Calculated properties

Ta₄GeSi₇ (C2, no. 5) | DFT-PBEsol | theoretical density 9.44 g/cm³ | E_compound − E_competing phases 47 meV per atom | D(E_F) 0.32 per eV per atom